DD-PBE0 on HSE06 geometries predicts that Se_O in low quartz (SiO2) (charge -1, spin 1/2, about C1 symmetry, nucleus: O with 2 Si at 1.61 to 1.62 Å, 4.97 Å from the atom with the most spin) (remark: this charge is never the stable one) has a ¹⁷O isotropic hyperfine coupling constant of -11.2 MHz, an axial component of the ¹⁷O hyperfine tensor, (A∥ − A_iso)/2 of -1.20 MHz, a nuclear quadrupole coupling constant of ¹⁷O of -5.93 MHz and a net unpaired spin inside the atomic Voronoi polyhedron of 0.016 electrons.

DD-PBE0 on HSE06 geometries gives Ni_Hf in monoclinic HfO2 (charge +2, spin 1, about C1 symmetry, nucleus: O with 3 Hf at 2.02 to 2.18 Å, 2.76 Å from the atom with the most spin) (remark: a lower, rearranged state exists) a ¹⁷O isotropic hyperfine coupling constant of -4.79 MHz, an axial component of the ¹⁷O hyperfine tensor, (A∥ − A_iso)/2 of -4.31 MHz and a net unpaired spin inside the atomic Voronoi polyhedron of 0.051 electrons.